{"compound": "the reaction Mo((CH3)3CN)2(N(CH3)2)2* → Mo(CH3C(CH2)(CH3)N)((CH3)3CN)(N(CH3)2)2* + H* on Si-terminated tetragonal MoSi2(112) precovered with 4.8 CH3 per nm²", "system": "1.65 nm² cell", "method": "optB88-vdW//rev-vdW-DF2", "remark": "the same calculation in rev-vdW-DF2 missed its lab check on clean surfaces' barriers; the surface itself rearranges; the layer rearranges into a higher form than its reference, and a lower one may exist", "E_a from the adsorbed reactant [eV]": 2.72, "apparent activation barrier, referenced to the gas-phase reactant [eV]": 1.85}
{"compound": "CH3CH2I* → CH3CHI* + H* on Ru(0001) precovered with 1.3 dmpd nm⁻²", "system": "1.59 nm² cell, dmpd: 2,4-dimethylpentadienyl", "method": "RPBE//rev-vdW-DF2", "remark": "only an estimate, as no saddle converged; further bonds break past the saddle", "E_a from the adsorbed reactant [eV]": 1.18, "reverse reaction barrier with respect to separately adsorbed products [eV]": 0.80}
{"compound": "reaction Si3H8* → SiH3SiH2SiH2* + H* on Si-terminated PtSi(011) (axes b < a < c) precovered with 3.8 CH2CHCH2 per nm²", "system": "surface cell area 1.58 nm²", "method": "r²SCAN+rVV10//rev-vdW-DF2", "remark": "the same calculation in rev-vdW-DF2 missed its lab check on clean surfaces' barriers; the saddle has no imaginary mode on a rigid slab", "E_a from the adsorbed reactant [eV]": 0.71, "reverse reaction barrier with respect to separately adsorbed products [eV]": 1.27, "apparent activation barrier, referenced to the gas-phase reactant [eV]": 0.22}
{"compound": "reaction Ni(CH2CHCH2)(Cp)* → Ni(CH2CHCH)(Cp)* + H* on Ni-terminated δ-Ni2Si(100) (axes b < a < c) precovered with 22.9 Ni per nm²", "system": "surface cell area 1.05 nm²", "method": "optB88-vdW//rev-vdW-DF2", "remark": "the same calculation in rev-vdW-DF2 missed its lab check on clean surfaces' barriers; an adsorbate's ring lies on the surface, and has nearly left its metal; an adsorbed state may be short-lived; the barrier may be too high, as the path starts above the reactants' lowest state; the program warned about an electronic state", "E_a from the adsorbed reactant [eV]": 0.52}
{"compound": "SiH3CH3(a) → CH3(a) + SiH3(a) on Si-terminated CoSi2(111) with 1.8 adsorbed PF3 per nm²", "system": "surface cell area 1.12 nm²", "method": "rev-vdW-DF2", "remark": "this method missed its lab check on clean surfaces' barriers", "E_a from the adsorbed reactant [eV]": 1.65, "reverse reaction barrier with respect to separately adsorbed products [eV]": 2.25, "apparent activation barrier, referenced to the gas-phase reactant [eV]": 1.32, "transition-state energy relative to that on the clean surface, both referenced to the gas phase [eV]": -0.11}
{"compound": "the reaction Ti(CH3)Cl2* → Ti(CH3)Cl* + Cl* on Si/Ti-terminated Ti5Si3(0001)", "method": "r²SCAN+rVV10//rev-vdW-DF2", "remark": "the same calculation in rev-vdW-DF2 missed its lab check; run without spin, with rev-vdW-DF2's change with spin added; the program warned about an electronic state", "E_a from the adsorbed reactant [eV]": 0.42}
{"compound": "reaction AlCpI2* → AlCpI* + I* on Al/Cu-terminated η2-CuAl(001) (axes b < c < a)", "method": "optB88-vdW//rev-vdW-DF2", "remark": "the same calculation in rev-vdW-DF2 missed its lab check; an adsorbate's ring lies on the surface, and has nearly left its metal; the barrier may be too low, as DFT didn't follow the whole path", "E_a from the adsorbed reactant [eV]": 0.42}
{"compound": "reaction (MeCp)* → cyclo[C(CH2)CHCHCHCH]* + H* on Si-terminated ZrSi2(021) (axes c < a < b)", "method": "r²SCAN+rVV10//rev-vdW-DF2", "remark": "the same calculation in rev-vdW-DF2 missed its lab check", "E_a from the adsorbed reactant [eV]": 1.10}
{"compound": "HCOOH* dissociation to HCOO* and H* on the Ir(111) surface with 1.9 preadsorbed EtCp ligands per nm²", "system": "surface cell area 1.61 nm²", "method": "rev-vdW-DF2", "remark": "this method missed its lab check on clean surfaces' barriers", "E_a from the adsorbed reactant [eV]": 0.18, "reverse reaction barrier with respect to separately adsorbed products [eV]": 0.71}
{"compound": "reaction SiCl4* → SiCl3* + Cl* on Si-terminated IrSi(011) (axes b < a < c) precovered with 3.8 PF3 per nm²", "system": "surface cell area 1.57 nm²", "method": "r²SCAN+rVV10//rev-vdW-DF2", "remark": "the same calculation in rev-vdW-DF2 missed its lab check on clean surfaces' barriers", "E_a from the adsorbed reactant [eV]": 1.52, "apparent activation barrier, referenced to the gas-phase reactant [eV]": 1.02, "transition-state energy relative to that on the clean surface, both referenced to the gas phase [eV]": 0.73}
{"compound": "reaction NiCp2* → Ni(Cp)* + (Cp)* on Ni/Si-terminated NiSi(111) precovered with 2.6 N(CH3)2 per nm²", "system": "surface cell area 1.54 nm²", "method": "rev-vdW-DF2", "remark": "this method missed its lab check on clean surfaces' barriers; only an estimate, as no saddle converged", "E_a from the adsorbed reactant [eV]": 1.36}
{"compound": "reaction Sc(acac)3* → Sc(CH3C(O)CHC(CH2)O)(acac)2* + H* on Al/Sc-terminated Al3Sc(111) precovered with 6.9 H per nm²", "system": "2.03 nm² cell, acac: acetylacetonate", "method": "rev-vdW-DF2", "remark": "this method missed its lab check on clean surfaces' barriers; the search may have missed a lower arrangement of the layer", "E_a from the adsorbed reactant [eV]": 0.98, "transition-state energy relative to that on the clean surface, both referenced to the gas phase [eV]": 0.97}